{"formula": "rhombohedral Mg2Ti3GaO8", "sg": "No. 166", "xc": "PBEsol", "remark": "doubtful", "ΔHf [eV per atom]": -2.74}
{"formula": "trigonal PdNi4Cu4In3", "sg": "No. 156", "xc": "PBEsol", "ΔHf [eV per atom]": -0.03}
{"formula": "orthorhombic VZr2NbO8", "sg": "No. 35", "xc": "PBEsol", "ΔHf [eV per atom]": -3.01}
{"formula": "C2H6Mg", "sg": "P21/c", "xc": "r²SCAN+D3(BJ)", "ΔHf [eV per atom]": -0.16}